formula; space group; case; method; result
palmierite-type V₂Ba₃O₈; -; -; DFT (PBEsol); "lowest zone-centre optic mode frequency (negative when imaginary) 29.18 cm^-1; mean electronic dielectric constant ε∞ 4.032; mean long-wavelength refractive index 2.008; optical anisotropy Δn (ne − no) 0.013"
Cd₅MgTe₆; C222; -; SevenNet-l3i5 (machine-learned potential); lowest zone-centre optic mode frequency (negative when imaginary) 28.21 cm^-1
Pt₃NiTa₆; Amm2; (100) in-plane biaxial strain of +1.5%; EAM (force field); lowest zone-centre optic mode frequency (negative when imaginary) 39.38 cm^-1
Y₄CaSe₇; Cm; -; DFT (PBEsol); lowest zone-centre optic mode frequency (negative when imaginary) 43.22 cm^-1
ZrSi₂C₃; Imm2; same cell size and shape as TiSi₂C₃; HSE06 hybrid DFT; lowest zone-centre optic mode frequency (negative when imaginary) 164.4 cm^-1
SnC₂N₂S₂; P-1; -; r²SCAN+rVV10; lowest zone-centre optic mode frequency (negative when imaginary) 41.02 cm^-1
Ta2Ti2GeSi; P4mm; on the lattice of Zr2Ti2GeSi; MACE-MPA-0 (machine-learned potential); lowest zone-centre optic mode frequency (negative when imaginary) 46.69 cm^-1
In₅GaCa; P4/mmm; -; DFT (PBEsol); lowest zone-centre optic mode frequency (negative when imaginary) 46.39 cm^-1